- lanthanum iron garnet (La₃Fe₅O₁₂): r²SCAN bulk modulus B0 151 GPa
- Zn2V4O9 in P-1: r2SCAN+U+rVV10 bulk modulus B0 210 GPa
- MnTi₇O₈(SO₄)₈ in #1: r²SCAN bulk modulus B0 58 GPa
- NaSrFe₄As₄ in #65: r²SCAN bulk modulus B0 52 GPa
- Ni₇RhSi₁₆ in #225: r²SCAN bulk modulus B0 164 GPa
- BiZrO4 in P2/c: r²SCAN bulk modulus B0 142 GPa
- V20PtSi4C7 in Cmm2: r²SCAN bulk modulus B0 241 GPa
- Y₃₁TiAg₃₂ in #229: LDA bulk modulus B0 85 GPa